Computed values

Fr2HfCl6 (P-3m1)
functional: r²SCAN
formation enthalpy: -2.30 eV/atom

La2Si2O7 (P21)
functional: SevenNet-0 (machine-learned potential)
formation enthalpy: -3.07 eV/atom

V2Mo5 (C2/m)
functional: LDA
remark: doubtful: it includes the strain energy of another functional's geometry
formation enthalpy: -0.09 eV/atom

ScHfNO2 (I212121)
functional: HSE06
formation enthalpy: -2.92 eV/atom

orthorhombic V2O5 (Pmmn)
functional: r²SCAN
remark: doubtful: it includes the strain energy of another functional's geometry
formation enthalpy: -2.44 eV/atom
experimental value: formation enthalpy -370.6 kcal/mol, or -2.296 eV/atom (298.15 K)

TiNb2Si2C5 (P3m1)
functional: WC
remark: doubtful: it includes the strain energy of another functional's geometry
formation enthalpy: 0.00 eV/atom

Fr2KGaCl6 (Fm-3m)
functional: PBEsol
formation enthalpy: -1.69 eV/atom

RbK4AgAs2 (R-3m)
functional: HSE06
formation enthalpy: -0.40 eV/atom